Computed values

DFT-PBE predicts that FePO₄ (No. 9) has a net magnetic moment of 0.0 μB per atom.

DFT-PBE predicts that SiB₂O₅ (No. 4) has a net magnetic moment of 0.0 μB per atom.

r²SCAN+rVV10 gives Fe₂RbSe₂S (No. 63) a net magnetic moment of 0.0 μB per atom.

r²SCAN+rVV10 predicts that SnBa₂Cl₆ (No. 157) has a net magnetic moment of 0.0 μB per atom.

DFT-r2SCAN gives ScTc2Si (Cmcm) a net magnetic moment of 0.0 μB per atom.

r²SCAN+rVV10 predicts that Y(OH)Se·H₂O (No. 28) has a net magnetic moment of 0.0 μB per atom.

DFT-r2SCAN gives CoLaO₃ (No. 62) a net magnetic moment of 0.0 μB per atom. When CoLaO3 (phase not stated) is measured, the saturation moment per atom is 0.14 μB (film, 10 K, epitaxially strained on LSAT(111)).

DFT-r2SCAN predicts that AlK₃H₆ (No. 14) has a net magnetic moment of 0.0 μB per atom.

r²SCAN+rVV10 gives Be₂Ni₃Sb₂ (No. 166) a net magnetic moment of 0.0 μB per atom.

DFT-r2SCAN predicts that TiPdBaS₃ (No. 63) (remark: the magnetic order is undecided) has a net magnetic moment of 0.0 μB per atom.

DFT-PBE predicts that PdNpSb (No. 186) has a net magnetic moment of 0.0 μB per atom.

DFT-r2SCAN gives B₂PN (No. 122) a net magnetic moment of 0.0 μB per atom.